DFT results

Within r2SCAN meta-GGA, Ir2PtCo3 [P4/mmm] (remark: doubtful) is found to have a G_VRH of 114.8 GPa, a modulus of elasticity (Hill average) of 297.1 GPa, an elastic constant C11 of 444.2 GPa, an elastic constant C12 of 87.12 GPa, an elastic constant C13 of 193.3 GPa and an elastic constant C33 of 326.8 GPa. Within SevenNet-l3i5 (machine-learned potential), PbFe2SnO6 [Pmn2_1] (remark: not the ground state) is found to have a G_VRH of 59.92 GPa, a modulus of elasticity (Hill average) of 158.1 GPa, a Poisson's ratio (Voigt–Reuss–Hill average) of 0.319, an aggregate compressional wave velocity V_P of 5.541 km s⁻¹, a transverse sound velocity v_t of the polycrystalline aggregate of 2.855 km s⁻¹ and a Debye temperature from elastic constants of 415.1 K. Within rVV10, Bi2SSe2 [Cm] is found to have a G_VRH of 21.71 GPa, a modulus of elasticity (Hill average) of 54.77 GPa and a Poisson's ratio (Voigt–Reuss–Hill average) of 0.261. Within MACE-MPA-0 (machine-learned potential), Cs2Rb2Cd4SbAs3 [I4mm] is found to have a G_VRH of 9.89 GPa, a modulus of elasticity (Hill average) of 24.98 GPa, a highest zone-center phonon frequency of the computed cell of 146.5 cm^-1, an alloy formation enthalpy from the P4mm parent compounds CsRbCd2Sb2 and CsRbCd2As2 of 8.178 meV per atom, a Poisson's ratio (Voigt–Reuss–Hill average) of 0.263 and an aggregate compressional wave velocity V_P of 2.479 km s⁻¹. LaAu6 [C2/c] was studied in SevenNet-0 (machine-learned potential), where its G_VRH equals 11.52 GPa, its modulus of elasticity (Hill average) equals 33.35 GPa, its Poisson's ratio (Voigt–Reuss–Hill average) equals 0.447, its aggregate compressional wave velocity V_P equals 2.825 km s⁻¹, its transverse sound velocity v_t of the polycrystalline aggregate equals 0.872 km s⁻¹ and its Debye temperature from elastic constants equals 107.7 K. Within PET-OMat-S (machine-learned potential), Mo3Rh [Pm-3n] is found to have a G_VRH of 79.76 GPa, a modulus of elasticity (Hill average) of 215.7 GPa, an elastic constant C11 of 379.7 GPa, an elastic constant C12 of 175.8 GPa, an elastic constant C44 of 67.63 GPa and a Poisson's ratio (Voigt–Reuss–Hill average) of 0.352. Within EAM (force field), Ni2Cu7 [P-31m] is found to have a G_VRH of 55.74 GPa, a modulus of elasticity (Hill average) of 148.5 GPa, an elastic constant C11 of 244.6 GPa, an elastic constant C12 of 109.4 GPa, an elastic constant C13 of 87.86 GPa and an elastic constant C33 of 269.6 GPa. Hf2NbZr3GeSi2 [Amm2] was studied in PET-MAD-S 1.6 (machine-learned potential), where its G_VRH equals 64.79 GPa, its modulus of elasticity (Hill average) equals 165.2 GPa, its highest zone-center phonon frequency of the computed cell equals 359.2 cm^-1, its Poisson's ratio (Voigt–Reuss–Hill average) equals 0.275, its aggregate compressional wave velocity V_P equals 5.032 km s⁻¹ and its transverse sound velocity v_t of the polycrystalline aggregate equals 2.805 km s⁻¹. Ta2Si3Ge [Amm2] was studied in PET-OMat-S (machine-learned potential), where its G_VRH equals 112.7 GPa, its modulus of elasticity (Hill average) equals 275.6 GPa, its highest zone-center phonon frequency of the computed cell equals 327.7 cm^-1, its alloy formation enthalpy from the I4/mmm parent compounds TaGe2 and TaSi2 equals 14.24 meV per atom, its Poisson's ratio (Voigt–Reuss–Hill average) equals 0.223 and its aggregate compressional wave velocity V_P equals 5.779 km s⁻¹. Within MACE-MPA-0 (machine-learned potential), LaMn6Sn4Ge2 [P6/mmm] is found to have a G_VRH of 59.22 GPa, a modulus of elasticity (Hill average) of 142.2 GPa, an elastic constant C11 of 146.2 GPa, an elastic constant C12 of 45.47 GPa, an elastic constant C13 of 28.40 GPa and an elastic constant C33 of 220.9 GPa. Within MACE-MPA-0 (machine-learned potential), CrWCN [P3m1] is found to have a G_VRH of 109.5 GPa, a modulus of elasticity (Hill average) of 291.1 GPa, an elastic constant C11 of 435.0 GPa, an elastic constant C12 of 199.9 GPa, an elastic constant C13 of 198.1 GPa and an elastic constant C33 of 498.3 GPa. FePd4CoPt3 [Cm] was studied in MACE-MPA-0 (machine-learned potential), where its G_VRH equals 71.57 GPa, its modulus of elasticity (Hill average) equals 191.4 GPa, its highest zone-center phonon frequency of the computed cell equals 204.1 cm^-1, its alloy formation enthalpy from the C2/m parent compounds FePd4Pt4 and FePd4Co4 equals -6.411 meV per atom, its Poisson's ratio (Voigt–Reuss–Hill average) equals 0.337 and its aggregate compressional wave velocity V_P equals 4.553 km s⁻¹. Within MACE-MPA-0 (machine-learned potential), Ca2ZrO4 [Pbam] is found to have a G_VRH of 63.00 GPa, a modulus of elasticity (Hill average) of 161.0 GPa, a Poisson's ratio (Voigt–Reuss–Hill average) of 0.278, an aggregate compressional wave velocity V_P of 7.095 km s⁻¹, a transverse sound velocity v_t of the polycrystalline aggregate of 3.935 km s⁻¹ and a Debye temperature from elastic constants of 545.0 K. Within DFT (PBEsol), Ta4Pt4Al3In [P-43m] is found to have a G_VRH of 81.35 GPa, a modulus of elasticity (Hill average) of 213.0 GPa, a highest zone-center phonon frequency of the computed cell of 315.6 cm^-1, an alloy formation enthalpy from the F-43m parent compounds TaPtAl and TaPtIn of 3.258 meV per atom, a Poisson's ratio (Voigt–Reuss–Hill average) of 0.309 and an aggregate compressional wave velocity V_P of 4.813 km s⁻¹. Y2Ga2Se [R-3m] was studied in SevenNet-0 (machine-learned potential), where its G_VRH equals 21.27 GPa, its modulus of elasticity (Hill average) equals 57.65 GPa, its elastic constant C11 equals 97.92 GPa, its elastic constant C12 equals 54.01 GPa, its elastic constant C13 equals 54.27 GPa and its elastic constant C33 equals 79.83 GPa. AgHg2InS4 [Cm] was studied in DFT (PBEsol), where its G_VRH equals 15.52 GPa, its modulus of elasticity (Hill average) equals 42.71 GPa, its Poisson's ratio (Voigt–Reuss–Hill average) equals 0.376, its aggregate compressional wave velocity V_P equals 3.509 km s⁻¹, its transverse sound velocity v_t of the polycrystalline aggregate equals 1.564 km s⁻¹ and its Debye temperature from elastic constants equals 180.7 K. Within PET-MAD-S 1.6 (machine-learned potential), Zr2RuGe2 [P4/mbm] is found to have a G_VRH of 54.69 GPa, a modulus of elasticity (Hill average) of 146.6 GPa, an elastic constant C11 of 191.6 GPa, an elastic constant C12 of 160.5 GPa, an elastic constant C13 of 120.3 GPa and an elastic constant C33 of 196.8 GPa. Cd2Zn2S3Te [R3m] was studied in Stillinger-Weber (force field), where its G_VRH equals 32.99 GPa, its modulus of elasticity (Hill average) equals 87.57 GPa, its elastic constant C11 equals 146.3 GPa, its elastic constant C12 equals 66.27 GPa, its elastic constant C13 equals 55.36 GPa and its elastic constant C33 equals 119.7 GPa. Within PET-MAD-S 1.6 (machine-learned potential), Hf2Zr2N3 [C2/m] is found to have a G_VRH of 122.2 GPa, a modulus of elasticity (Hill average) of 302.5 GPa, a Poisson's ratio (Voigt–Reuss–Hill average) of 0.238, an aggregate compressional wave velocity V_P of 5.918 km s⁻¹, a transverse sound velocity v_t of the polycrystalline aggregate of 3.470 km s⁻¹ and a Debye temperature from elastic constants of 479.9 K. Within PET-OMat-S+D3(BJ) (machine-learned potential), Rb6Na2Au4BiSb3 [Cm] is found to have a G_VRH of 6.80 GPa, a modulus of elasticity (Hill average) of 18.19 GPa, a highest zone-center phonon frequency of the computed cell of 175.4 cm^-1, an alloy formation enthalpy from the Pm parent compounds Rb3NaAu2Sb2 and Rb3NaAu2Bi2 of 1.757 meV per atom, a Poisson's ratio (Voigt–Reuss–Hill average) of 0.337 and an aggregate compressional wave velocity V_P of 2.170 km s⁻¹. Cu5Zn2Al [I4/mmm] was studied in PET-MAD-S 1.6 (machine-learned potential), where its G_VRH equals 55.16 GPa, its modulus of elasticity (Hill average) equals 143.6 GPa, its elastic constant C11 equals 154.8 GPa, its elastic constant C12 equals 100.4 GPa, its elastic constant C13 equals 107.5 GPa and its elastic constant C33 equals 147.5 GPa. Within HSE06 hybrid DFT, Ag2PbMnCl6 [R-3] is found to have a G_VRH of 8.11 GPa, a modulus of elasticity (Hill average) of 22.46 GPa, an elastic constant C11 of 50.61 GPa, an elastic constant C12 of 29.26 GPa, an elastic constant C13 of 25.75 GPa and an elastic constant C33 of 36.50 GPa. Within PET-OMAD-S+D3(BJ) (machine-learned potential), Ga4TeSe2S [Pm] is found to have a G_VRH of 21.39 GPa, a modulus of elasticity (Hill average) of 53.82 GPa, a highest zone-center phonon frequency of the computed cell of 328.9 cm^-1 and a Poisson's ratio (Voigt–Reuss–Hill average) of 0.258. CaScBi2 [R-3m] was studied in SevenNet-l3i5 (machine-learned potential), where its G_VRH equals 10.51 GPa, its modulus of elasticity (Hill average) equals 28.86 GPa, its elastic constant C11 equals 49.32 GPa, its elastic constant C12 equals 26.43 GPa, its elastic constant C13 equals 35.64 GPa and its elastic constant C33 equals 52.90 GPa.